{"formula": "interstitial O near the interface of amorphous La2O3 on amorphous SiO2", "case": "3.2 Å into the amorphous La2O3 from interface 1, bonded to 4 La + 1 O at charge +2, bonded to 4 La at charge -2", "xc": "hybrid DFT (HSE06)", "remark": "one site in one model; a metastable level; includes a wider rearrangement of the stack; the defect moves or rebonds away from this site; not converged with the cell's size; this method missed its lab check; includes rebonding", "vertical level above valence band of amorphous La2O3 (charge +1 to 0) [eV]": 3.15, "relaxation energy after the vertical transition (charge +1 to 0) [eV]": 2.06, "mass-weighted displacement ΔQ between the charge states (+1/0) [amu^½ Å]": 20.0}
{"formula": "a-In–Ga–Zn–O with cation ratio In:Ga:Zn = 2:3:1", "case": "O atom (bonded to 1 In and 2 Ga; 2.03 Å from the defect) at interstitial H (charge -1; as a hydroxyl; nearest metals In at 2.6 Å, Ga at 2.8 Å, In at 2.9 Å, Ga at 3.0 Å and In at 3.1 Å)", "xc": "DFT (r2SCAN)", "remark": "not checked against measurements; a learned potential made the glass; metals trap two of the electrons, and in HSE06 such forms are almost never as stable as charge +1; includes a lasting rearrangement of the glass; without the cell's charged background, about 0.2 eV higher per unit of positive charge; with the core hole its sign may differ", "initial-state O 1s binding-energy shift (relative to its element's mean in the defect-free film) [eV]": 0.09, "initial-state O 1s binding-energy shift (relative to the same atom without the defect) [eV]": 0.60}
{"formula": "tantalum metal", "sg": "Im-3m, #229", "case": "point defect S_i, H2S/H2 atmosphere at 1 bar per gas, in the absence of compound formation", "xc": "PBEsol on rescaled r2SCAN geometries", "remark": "not checked against measurements", "log10 of the solubility in S atoms per host atom (100 °C)": -2.2, "log10 of the solubility in S atoms per host atom (400 °C)": -2.3, "log10 of the solubility in S atoms per host atom (800 °C)": -2.3}
{"formula": "a Si vacancy near the interface of HfO2/SiO2 on Si(110)", "case": "4.4 Å into the Si from interface 4, the lower (110) face of Si against SiO2, at a site bonded to 4 Si", "xc": "TASK", "remark": "one site in one model; shallow levels aren't counted; a nearby site is lower; a lower state of another sort isn't counted; a broken-symmetry spin state", "stable charge with the Fermi level at the VBM of Si [e]": 0.00, "stable charge with the Fermi level at the CBM of Si [e]": -2}
{"formula": "gas-phase ligand exchange Ti(N(CH3)2)3Cp + Si2H6 → TiH(N(CH3)2)2Cp + CH3N(CH3)SiH2SiH3", "xc": "ωB97M-V//ωB97X-D3(BJ)", "remark": "not checked against measurements", "reaction enthalpy at 298 K [kJ/mol]": 27.4, "Gibbs energy of reaction at 100 °C and 1 bar [kJ/mol]": 17.8, "Gibbs energy of reaction at 200 °C and 1 bar [kJ/mol]": 15.3, "Gibbs energy of reaction at 300 °C and 1 bar [kJ/mol]": 12.9, "Gibbs energy of reaction at 400 °C and 1 bar [kJ/mol]": 10.4}
{"formula": "bare ZrO2(-111) slab of the monoclinic polymorph", "case": "reaction TiCl3* → TiCl2* + Cl* (further dissociation; following TiCl4 → TiCl3* + Cl*; the grafted Ti is bonded to two O of the surface), cell cross-section 1.33 nm² parallel to the surface", "xc": "r2SCAN+rVV10", "Bader charge of the reacting O atom at the transition state [e]": -1.32, "Bader charge of the reacting Zr atom at the transition state [e]": 2.65, "Bader charge of the reacting Ti atom at the transition state [e]": 2.15, "Bader charge of the reacting Cl atom at the transition state [e]": -0.70}
{"formula": "decomposition of surface-bound RuOF4 to surface-bound RuOF3 and F on Ru(0001) with 23.6 coadsorbed B atoms per nm²", "case": "1.02 nm² of surface per periodic cell", "xc": "optB88-vdW//rev-vdW-DF2", "remark": "the same calculation in rev-vdW-DF2 missed its lab check on clean surfaces' barriers; it may split as it lands; the layer has a lower arrangement that the search missed; the search may have missed a lower arrangement of the layer", "activation barrier from the adsorbed reactant [eV]": 0.21}
{"formula": "initially bare tetragonal SrTiO3(001), SrO-ended, after replacing 2.5 O per nm² by S", "case": "reaction O(surface) + H2S(g) → S(surface) + H2O(g), simulation cell with a 1.21 nm² cross-section parallel to the surface", "xc": "rev-vdW-DF2//r2SCAN+rVV10", "remark": "not checked against measurements", "mean reaction energy (from zero up to this coverage) [eV]": -1.00, "mean reaction energy (from 0.8 per nm² up to this coverage) [eV]": -0.89}
{"formula": "B diffusion along the Σ3 (111)[1-10] symmetric tilt grain boundary in fcc Rh", "xc": "DFT (r2SCAN)", "remark": "this method missed its lab check", "segregation energy from its most stable site in bulk Rh (negative if bound) [eV]": 0.01}
{"formula": "interstitial O near the interface of ZrO2/SiO2 on Si(001)", "case": "2.4 Å into the amorphous SiO2 from interface 3, the second interface of SiO2 with ZrO2, bonded to 2 Si at charge 0, bonded to 2 Si at charge -2", "xc": "hybrid DFT (HSE06)", "remark": "one site in one model", "net spin moment (charge state -2) [μB]": 0.00, "length of the O atom's shortest bond, to Si (charge state -2) [Å]": 1.581, "intrinsic atomic orbital (IAO) charge of the O atom (charge state -2) [e]": -0.93}
{"formula": "a-In–Ga–Zn–O with cation ratio In:Ga:Zn = 1:3:6", "case": "O atom (bonded to 2 Ga and 1 Zn; 2.89 Å from the defect) at an O vacancy holding two H (charge 0; as two H on metals; the missing O was bonded to 2 Ga and 1 Zn; nearest metals Ga at 1.8 Å, Ga at 1.9 Å, Zn at 2.5 Å, Ga at 2.6 Å and Zn at 3.2 Å)", "xc": "LAK on r2SCAN geometries", "remark": "such values missed their lab check; a learned potential made the glass", "quadrupole coupling C_Q of ¹⁷O [MHz]": 4.85}
{"formula": "SiO2(101) (α-cristobalite, 4.9 single silanols/nm²)", "case": "band of the bend of CH bonded to two C and Ru (mixed with the C-C stretch of CH3 bonded to C; C-C stretch of CH2 bonded to C and Ru; the higher in wavenumber of 2 such; one mode per cell) at the reacting site after the step O-H* + Ru(EtCp)(dmpd) → O-Ru(dmpd)* + EtCpH (dmpd = 2,4-dimethylpentadienyl), cell covering 1.6 square nanometres", "xc": "DFT-PBEsol", "remark": "not checked against measurements; the product may have lower forms; rough, from few k-points", "infrared intensity (per cell, summed over both in-plane directions) [km/mol]": 0.3}